First-principles data

Formula  Space group  Method  Result
SnInAg₂Te₄  I4̄2m, no. 121  r2SCAN+rVV10  resistivity × MFP, worst axis 118 ×10⁻¹⁶ Ω m²
AgMo6S8  R-3  r2SCAN  Ag 4d electron count per atom (filled states) 9.8; occupied Ag 4d band center relative to the Fermi level -3.75 eV; Mo 4d electron count per atom (filled states) 5.2; occupied Mo 4d band center relative to the Fermi level -2.83 eV; S 3p electron count per atom (filled states) 4.4; occupied S 3p band center relative to the Fermi level -4.01 eV
PdHfSc₂  P4/mmm, no. 123  r2SCAN  logarithmic derivative of the magnetic moment with respect to volume 4.42; hydrostatic bulk modulus 90.7 GPa
Sb₂Te₂S  R3̄m, no. 166  r2SCAN+rVV10  band-gap shift per unit pressure -136 meV/GPa; calculated band-gap deformation potential dE_g/d ln V 3.89 eV; calculated direct-gap volume deformation potential a_V 3.89 eV; hydrostatic bulk modulus 28.7 GPa